r²SCAN on HSE06 geometries gives Pd on Al's site in wurtzite AlN (space group P63mc) (charge -2, spin 1/2, about Cs symmetry, nucleus: N with 3 Al at 1.79 to 1.82 Å and 1 Pd at 2.20 Å, 2.2 Å from the atom with the most spin, mean of 2 alike) an e²Qq/h (¹⁴N) of 1.01 MHz and a site spin magnetisation (Voronoi-cell integration) of 0.057 electrons.